{"formula": "LaVP2", "sg": "P4/nmm", "xc": "r²SCAN+rVV10", "net magnetic moment μ [μB per atom]": 0.00}
{"formula": "copper hafnium oxide Cu2Hf2O5", "sg": "P-1", "xc": "r2SCAN", "net magnetic moment μ [μB per atom]": 0.00}
{"formula": "Co-Ni compound Co4Ni", "sg": "R-3m", "xc": "r2SCAN", "net magnetic moment μ [μB per atom]": 1.58}
{"formula": "Nb-Fe compound Nb5Fe3", "sg": "P4/mmm", "xc": "r2SCAN", "net magnetic moment μ [μB per atom]": 0.41}
{"formula": "titanium molybdenum nitride TiMo2N4", "sg": "Pnnm", "xc": "r2SCAN", "net magnetic moment μ [μB per atom]": 0.00}
{"formula": "barium tin niobium nitride BaSnNbN3", "sg": "P2_1/c", "xc": "r2SCAN", "net magnetic moment μ [μB per atom]": 0.00}
{"formula": "strontium bismuth iron oxide Sr2BiFeO6", "sg": "P2_1/c", "xc": "r²SCAN+U", "net magnetic moment μ [μB per atom]": 0.00}
{"formula": "yttrium chromium sulfide Y2Cr2S5", "sg": "Pnma", "xc": "r²SCAN+rVV10", "net magnetic moment μ [μB per atom]": 0.00}